Calculated properties

With PBEsol, we obtain for VCu [P4/mmm] a density of states N(E) averaged over approximately EF ± 0.2 eV of 1.178 states/eV per atom and a mean magnitude of the group velocity on the Fermi surface of 3.839 10⁵ m/s. Calculations on Sc2Au2Cd3 intermetallic [R-3m] (-1.2% (0001) biaxial strain) with MS-B86bl yield a density of states N(E) averaged over approximately EF ± 0.2 eV of 0.412 states/eV per atom. With WC, we obtain for Ca3Cd2AsP3 [Cm] a density of states N(E) averaged over approximately EF ± 0.2 eV of 0.102 states/eV per atom. With MS0, we obtain for ZrCrIr6 intermetallic [P4/mmm] (constrained to the TaCrIr6 lattice) a density of states N(E) averaged over approximately EF ± 0.2 eV of 0.675 states/eV per atom, a degree of spin polarisation around EF of 16.90 % and a largest single-site spin moment (m_max) of 1.842 Bohr magnetons. Calculations on Hg5Al2 intermetallic [I4/mmm] (external pressure of 2.5 GPa) with LDA yield a density of states N(E) averaged over approximately EF ± 0.2 eV of 0.345 states/eV per atom. Calculations on Co5Al3 intermetallic [P3m1] with r2SCAN yield a density of states N(E) averaged over approximately EF ± 0.2 eV of 0.603 states/eV per atom, a degree of spin polarisation around EF of -55.51 % and a largest single-site spin moment (m_max) of 2.025 Bohr magnetons. Calculations on TiIn7 intermetallic [Fm-3m] with r2SCAN yield a density of states N(E) averaged over approximately EF ± 0.2 eV of 0.666 states/eV per atom. Calculations on Pd4CuIn intermetallic [C2/m] with PBEsol yield a density of states N(E) averaged over approximately EF ± 0.2 eV of 0.450 states/eV per atom.